[DD-PBE0 on HSE06 geometries] α-Al2O3 (R-3c, #167), F-F pair (F_O–F_O), charge -1, spin 1/2, about C1 symmetry, nucleus: Al with 1 F at 1.89 Å and 2 O at 1.89 to 1.93 Å, with the most spin (remark: this charge is never the stable one): ²⁷Al nuclear quadrupole coupling constant (NQCC) = 13.7 MHz, Voronoi atomic spin population ρ = 0.241 electrons
[DFT-HSE06] wurtzite AlN (P63mc, #186), Ti-H pair (Ti_Al–H_i), charge +1, spin 1/2, about Cs symmetry, nucleus: Al with 4 N at 1.89 to 1.90 Å, 3.2 Å from the atom with the most spin, mean of 2 alike (remark: this charge is never the stable one): ²⁷Al nuclear quadrupole coupling constant (NQCC) = 1.40 MHz, quadrupolar asymmetry parameter ηQ = 0.10, Voronoi atomic spin population ρ = 0.003 electrons, integrated p spin density inside the atomic PAW sphere = 0.001 electrons